DFT results

| Compound | Case | Method | Remark | Result |
|---|---|---|---|---|
| aqueous cleavage of the Si-O bond of Si(OH)3-OGe(OH)3 (a cluster model of SiGe's oxide) by HF with H3PO4 | with 3 extra water molecules treated explicitly, 1 mol L⁻¹ preassembled etchant, via an associative pathway | ωB97M-V/SMD//B3LYP-D4 | this method missed its lab check | Gibbs energy of the reactant complex relative to the separated reactants (25 °C) 19.0 kJ/mol; Gibbs energy of the first transition state relative to the separated reactants (Si-F forms and H transfer, 25 °C) 59.5 kJ/mol; Gibbs energy of the first intermediate relative to the separated reactants (adduct, 25 °C) 30.5 kJ/mol; Gibbs energy of the second transition state relative to the separated reactants (H transfer, 25 °C) 31.7 kJ/mol; Gibbs energy of the second intermediate relative to the separated reactants (adduct, 25 °C) 18.5 kJ/mol; Gibbs energy of the third transition state relative to the separated reactants (Si-O breaks, 25 °C) 23.8 kJ/mol |
| the aqueous cleavage of the Ge-Si bond of GeH3-SiH3 (a cluster model of SiGe) by water (helped by NH3) | 3 further explicit waters, etchant at 1 mol/L, direct path with no adduct | PBE0-D3(BJ)/SMD//B3LYP-D4 | this method missed its lab check | Gibbs energy of the reactant complex relative to the separated reactants (25 °C) 26.5 kJ/mol; Gibbs energy of the intermediate relative to the separated reactants (with the bond broken and a new group on the center, 25 °C) 132.7 kJ/mol; Gibbs energy of the second transition state relative to the separated reactants (H transfer, 25 °C) 137.2 kJ/mol; Gibbs energy of the product complex relative to the separated reactants (25 °C) 36.7 kJ/mol |
| OH⁻-induced rupture of the Ge–Ge bond in the model germanium cluster Ge(GeH3)3-GeH3 in water with N(CH3)4⁺ present | 3 extra explicit H2O, [preassociated etchant] = 1 M, direct route, no adduct | ωB97M-V/SMD//B3LYP-D4 | this method missed its lab check | Gibbs energy of the reactant complex relative to the separated reactants (25 °C) 20.4 kJ/mol; Gibbs energy of the intermediate relative to the separated reactants (with the bond broken and a new group on the center, 25 °C) 83.7 kJ/mol; Gibbs energy of the second transition state relative to the separated reactants (H transfer, 25 °C) 110.1 kJ/mol; Gibbs energy of the product complex relative to the separated reactants (25 °C) 40.2 kJ/mol |
| rupture of the Y–O linkage of Y(OH)2(H2O)–OSi(OH)3 (a molecular model of yttrium silicate) on reaction with H3PO4 in water | microsolvated by 3 extra waters, 1 mol/L etchant, metal binds the entering ligand first | PBE0-D3(BJ)/SMD//B3LYP-D4 | this method missed its lab check; includes the metal's uptake of water; the metal may hold too few waters; forms with a further bridge, which can be much lower, were left out | Gibbs energy of the reactant complex relative to the separated reactants (25 °C) -107.8 kJ/mol; Gibbs energy of the second transition state relative to the separated reactants (Y-O forms, 25 °C) -111.7 kJ/mol; Gibbs energy of the second intermediate relative to the separated reactants (with the bond whole and a new group other than water on the metal, 25 °C) -135.8 kJ/mol |